First-principles data

Task: estimate the r²SCAN+rVV10 with HSE06 band edges result for orthorhombic InGaN<sub>2</sub>(100) [wurtzite (11-20)] on top of α-NdB<sub>3</sub>O<sub>6</sub>(10-1) (remark: 4f levels left out).
Answer: valence band offset of InGaN<sub>2</sub> with respect to NdB<sub>3</sub>O<sub>6</sub> 1.24 eV and conduction band offset of InGaN<sub>2</sub> with respect to NdB<sub>3</sub>O<sub>6</sub> -4.61 eV

Q: What does dielectric-dependent PBE0 give for a-Mg<sub>0.6</sub>Zr<sub>0.4</sub>O<sub>1.4</sub>/Ge<sub>7</sub>Sn (remark: a learned potential made the glass; this method failed its lab check)?
A: The calculated E<sub>g</sub>,ins is 6.018 eV.

Q: What does r²SCAN+rVV10 with HSE06 band edges give for a HfSSe/Mo<sub>x</sub>W<sub>1−x</sub>Se<sub>2</sub> (x = 0.25) van der Waals heterostructure (remark: this method failed a lab check: barrier for holes)?
A: The valence band offset of Mo<sub>0.25</sub>W<sub>0.75</sub>Se<sub>2</sub> with respect to HfSSe is 0.821 eV.

Q: What does a dielectric-dependent hybrid with spin–orbit coupling give for a β-AlGaO<sub>3</sub>/β-(Al<sub>x</sub>Ga<sub>1−x</sub>)<sub>2</sub>O<sub>3</sub> (x = 0.25) heterostructure, pseudomorphic on β-Ga<sub>2</sub>O<sub>3</sub>(001) (remark: this method failed a lab check: barrier for holes)?
A: The valence band offset of β-AlGaO<sub>3</sub> with respect to β-Al<sub>0.5</sub>Ga<sub>1.5</sub>O<sub>3</sub> is -0.159 eV.